{"compound": "SrAgPtSi₂", "space_group": "I4̄m2", "method": "HSE06", "lowest optical phonon at the zone centre (negative if imaginary) [cm⁻¹]": 75.88}
{"compound": "AlScIn₂N₄", "space_group": "C2/m", "method": "GGA-PBEsol", "mean electron mass [m_e]": 0.19}
{"compound": "PtGeSe₂Te₂", "space_group": "P1̄", "method": "rVV10", "energy of formation [eV/atom]": -0.20}
{"compound": "CuPdNi₂Ge₂", "space_group": "P4mm", "method": "GGA-PBEsol", "density of states within about 0.2 eV of the Fermi level [states/eV per atom]": 0.505, "Drude plasma energy (mean over directions) [eV]": 4.744, "Drude plasma energy (in the basal plane) [eV]": 5.198, "Drude plasma energy (along c) [eV]": 3.671, "resistivity times mean free path, ρλ (mean over directions) [10⁻¹⁶ Ω m²]": 11.75, "resistivity times mean free path, ρλ (in the basal plane) [10⁻¹⁶ Ω m²]": 10.33}